First-principles data

Task: estimate the BEEF-vdW result for the (100) MgBeZn2O4 surface in I-42m, no. 121 (11.0 Å film).
Answer: theoretical E_g^dir 0.813 eV

Q: What does WC give for LaYAgCu in F-43m?
A: The D(E) averaged from about 0.2 eV below to about 0.2 eV above E_F is 0.849 states/eV per atom and the average v_F is 3.596 10⁵ m/s.

Task: estimate the HSE06 result for Ge substituting for Al in Hf2RhAl3 in R-3m (8.33% Ge).
Answer: D(E) averaged from about 0.4 eV below to about 0.4 eV above E_F 0.503 states/eV per atom

Task: estimate the SevenNet-0 (machine-learned potential) result for Ru2RhCoAl4 in R3m, no. 160.
Answer: shear modulus (VRH average) 56.89 GPa, Hill Young's modulus E_H 154.8 GPa, C11 272.4 GPa, C12 146.0 GPa, C13 134.7 GPa and C33 293.7 GPa

Task: estimate the PBEsol+D3(BJ) result for SiGeS4 in P21, no. 4 (remark: doubtful: it includes the strain energy of another functional's geometry).
Answer: E_f -0.59 eV atom⁻¹

Task: estimate the MS0 result for NiSe in P42/mnm.
Answer: D(E) averaged from about 0.2 eV below to about 0.2 eV above E_F 0.691 states/eV per atom

Task: estimate the MS2 result for LaGaGe in P3m1, no. 156.
Answer: theoretical ε(lowest unoccupied) − ε(highest occupied) 0.000 eV

Q: What does HISS+SOC give for the (11-20) SrBeSbH surface in P3m1, no. 156 (16.8 Å film)?
A: The ionization potential (IP) is 4.57 eV.

Task: estimate the PBEsol result for Te substituting for Cu in La2CuO4 in Cmce (1 in 4).
Answer: D(E) averaged from about 0.4 eV below to about 0.4 eV above E_F 0.111 states/eV per atom

Task: estimate the r2SCAN result for HoPtSi in Pnma (remark: doubtful: it includes the strain energy of another functional's geometry).
Answer: E_f -1.33 eV atom⁻¹

Task: estimate the HSE06 result for HfSnS2 in R-3m, no. 166.
Answer: D(E) averaged from about 0.2 eV below to about 0.2 eV above E_F 0.387 states/eV per atom and average v_F 8.092 10⁵ m/s

Q: What does r2SCAN give for the (10-11) Yb5Si3 surface in P63/mcm, no. 193 (7.1 Å film) (remark: doubtful: the cells may differ in a second way, such as a distortion that only some of them made, so their differences needn't come from the stated change)?
A: The surface energy σ is 1.08 J m-2.

Task: estimate the r2SCAN result for the (110) Ba2AuCu surface in Fm-3m, no. 225 (11.0 Å film).
Answer: surface energy σ 0.49 J m-2

Q: What does PBEsol+DMFT give for Mn2AgAl3 in P4/mmm, no. 123?
A: The largest lasting magnetic moment of any d shell in the paramagnetic regime is 2.455 μ_B and the maximum short-time (τ = 0) d-shell moment is 2.894 μ_B.

Q: What does HSE12s give for a substitutional Li impurity at the Al site (Li_Al) in Pd2Al in Pnma, no. 62 (1 in 8)?
A: The D(E) averaged from about 0.4 eV below to about 0.4 eV above E_F is 0.280 states/eV per atom.

Q: What does HSE06 give for Ge substituting for Al in In2GaAl3As6 in P31m (1 in 9) (remark: doubtful: the k-mesh, or the interpolation on it, may be too coarse)?
A: The theoretical widest gap in the density of states around E_F is 0.591 eV, the M_tot per cell is 1 μ_B and the maximum local spin moment is 0.131 μ_B.

Task: estimate the r2SCAN result for the (11-20) Cs2LiIrBr6 surface in P-3m1, no. 164 (14.9 Å film).
Answer: E_vac − E_CBM 3.65 eV

Q: What does PBEsol give for a substitutional Pd impurity at the Co site (Pd_Co) (next to 8 Si) in VCo3Si5 in I-4m2, no. 119 (1 in 12)?
A: The D(E) averaged from about 0.4 eV below to about 0.4 eV above E_F is 0.318 states/eV per atom.

Task: estimate the r2SCAN result for the (100) V2In surface in I4/mmm, no. 139 (7.9 Å film).
Answer: theoretical band gap 0.00 eV

Task: estimate the PBEsol result for the (001) surface of NaVF4 in P21/c (3.7 Å film).
Answer: ionization potential (IP) 3.73 eV

Task: estimate the BLYP result for Cu4SiGe in Imma, no. 74 (remark: doubtful: it includes the strain energy of another functional's geometry).
Answer: E_f 0.20 eV atom⁻¹

Q: What does LDA give for the (010) Hf2ZrTiN2 surface in Amm2, no. 38 (15.0 Å film)?
A: The vacuum work function is 3.79 eV.

Q: What does HSE06 give for Cd4Zn4SeO7 in Cm, no. 8 (close pair) (remark: doubtful: it includes the strain energy of another functional's geometry)?
A: The pair interaction energy E_int (negative values indicate attraction) is -0.973 eV.

Q: What does LDA give for the (100) surface of SrCaMgAsSb in Cmc21 (9.0 Å film)?
A: The E_vac − E_CBM is 2.85 eV.